Simulation summary

Crystal, Space group, Theory, Compression modulus [GPa]
HfRhCu, Cmcm, r2SCAN, 178
Ca₂Au₃Ga₆ intermetallic, P6̄2m, r2SCAN, 75
Ba2CaCrO6, Fm-3m, r2SCAN, 125
copper gold fluoride Cu₃AuF₈, P1̄, r2SCAN, 27
MnTeS4, P2/m, r2SCAN+rVV10, 35
TaPd₉In₂ intermetallic, P4/mmm, r2SCAN, 176
La₂CuAl₇ intermetallic, P4mm, r2SCAN, 79
Ba₂OBr₂, Ibam, r2SCAN+rVV10, 32
indium gallium nitride InGa₂N₃, Cmc2₁, r2SCAN, 176
Zr2Cu2Si3, Cmcm, r2SCAN, 153
SrRhTeO₆, P3̄1c, r2SCAN, 104
tantalum vanadium carbide Ta₃V₃C, Fd3̄m, r2SCAN, 230
barium strontium titanium oxide BaSrTiO₄, I4mm, r2SCAN, 121
VIr₂Zn intermetallic, P4/mmm, r2SCAN, 247
copper nickel sulfide CuNi₃S₈, R3̄, r2SCAN, 92
CaMgCuGa intermetallic, C2/m, r2SCAN, 49
TiNiSi-type YPdAl, -, r2SCAN, 103
C₁₂H₂₄Cl₂CuN₄O₁₈Sr₂, P1̄, r2SCAN+rVV10, 23
BiO(IO₃), Pca2₁, r2SCAN+rVV10, 68
strontium copper magnesium oxide SrCuMg₃₀O₃₂, P4/mmm, r2SCAN, 162
Ba3BiAs4, Immm, r2SCAN+rVV10, 43
K2ZrS4, Pbca, r2SCAN+rVV10, 26
lanthanum zirconium arsenide La₃ZrAs₄, Cmmm, r2SCAN+rVV10, 83
CaY₅In₆ intermetallic, Immm, r2SCAN, 58
Ag₂GeTe₂Se, Cmc2₁, r2SCAN+rVV10, 48
Y8As3Se5, R-3m, r2SCAN, 81
V₃Ir₄Al₈ intermetallic, Pm3̄m, r2SCAN, 178
lanthanum gold germanide La₂Au₆Ge₃, P6̄2m, r2SCAN, 94
calcium gallium antimonide Ca₅Ga₂Sb, I4/mcm, r2SCAN, 35
CsRbGeS₃, C2/m, r2SCAN+rVV10, 19
Ti₂Ni₉Al intermetallic, P4/mmm, r2SCAN, 211
Ti2Ni3Zn, P-3m1, r2SCAN, 172